Computed values

beryllium defect in GaN by VASP (HSE06 on PBE+U geometries) → Eb (hole capture) 0.00875 eV, radiative capture coefficient for electrons 0.311 10⁻¹³ cm³/s
magnesium defect in Al10Ga26N36 by HSE06 configuration-coordinate curves (equal parabolas), with PBE+U band edges corrected to HSE06 → Eb (hole capture) 0.0239 eV
mercury defect in Al12Ga18In6N36 by VASP (PBE+U) → Eb (hole capture) 0.191 eV, optical emission energy Eem 1.86 eV
Hg in Al18Ga12In6N36 by HSE06 configuration-coordinate curves (equal parabolas), with PBE+U band edges corrected to HSE06 → Eb (hole capture) 0.644 eV